## amorphous InGaZnO4 (cooled at 270 K/ps), In atom (with a share of the trapped electrons; neighbours O at 2.12, 2.14 and 2.18 Å; nearest metal In at 2.90 Å; 3.11 Å from the defect) at interstitial H (charge -1; as a hydroxyl; nearest metals Ga at 2.5 Å, Ga at 2.6 Å, Zn at 2.6 Å, In at 2.7 Å and Ga at 2.8 Å)
LAK on r2SCAN geometries results
remark: such values missed their lab check, which had only other elements; a learned potential made the glass; it may ionize in a larger cell; metals trap two of the electrons, and in HSE06 such forms are almost never as stable as charge +1; includes a lasting rearrangement of the glass
¹¹⁵In C_Q: -293 MHz
η<sub>Q</sub>: 0.13

## a-InGaZnO (In:Ga:Zn = 4:1:1), In atom (with a share of the trapped electrons; neighbours O at 2.13, 2.20, 2.21 and 2.40 Å; nearest metal Ga at 2.66 Å; 1.93 Å from the defect) at an O vacancy (charge 0; the missing O was bonded to 1 In and 2 Ga; nearest metals Ga at 1.4 Å, In at 1.9 Å, Ga at 2.0 Å, In at 3.5 Å and In at 3.6 Å)
r2SCAN meta-GGA results
remark: such values missed their lab check, which had only other elements; a learned potential made the glass
¹¹⁵In C_Q: -170 MHz
η<sub>Q</sub>: 0.71

## a-InGaZnO (In:Ga:Zn = 10:1:1), In atom (bonded to 5 O; 3.18 Å from the defect) at interstitial H (charge +1; as a hydroxyl; nearest metals In at 2.5 Å, In at 2.6 Å, In at 2.8 Å, In at 2.9 Å and In at 2.9 Å)
r2SCAN meta-GGA results
remark: such values missed their lab check, which had only other elements; a learned potential made the glass; the structure isn't a minimum in HSE06; includes a lasting rearrangement of the glass
¹¹⁵In C_Q: 122 MHz
η<sub>Q</sub>: 0.35

## amorphous In-Ga mixed oxide with a molar In-to-Ga ratio of 3:1, In atom (bonded to 5 O; to 6 O without the defect; 2.28 Å from the defect) at an O vacancy (charge 0; the missing O was bonded to 4 In; nearest metals In at 1.9 Å, In at 2.1 Å, In at 2.3 Å, In at 3.0 Å and Ga at 3.2 Å)
LAK on r2SCAN geometries results
remark: such values missed their lab check, which had only other elements; a learned potential made the glass; it may ionize in a larger cell
¹¹⁵In C_Q: 118 MHz

## a-InGaZnO (In:Ga:Zn = 5:1:6), In atom (bonded to 6 O at 2.10 to 2.35 Å) (the lower in coupling of 2 such), defect-free, quenched sample 2
HSE06 on r2SCAN geometries results
remark: such values missed their lab check, which had only other elements; a learned potential made the glass
¹¹⁵In C_Q: 201 MHz

## a-InGaZnO (In:Ga:Zn = 4:2:3), In atom (bonded to 5 O at 2.07 to 2.23 Å), defect-free, quenched sample 1
HSE06 on r2SCAN geometries results
remark: such values missed their lab check, which had only other elements; a learned potential made the glass
¹¹⁵In C_Q: 199 MHz

## a-InGaZnO (In:Ga:Zn = 1:3:2), In atom (bonded to 6 O at 2.10 to 2.34 Å), defect-free, quenched sample 3
HSE06 on r2SCAN geometries results
remark: such values missed their lab check, which had only other elements; a learned potential made the glass
¹¹⁵In C_Q: 274 MHz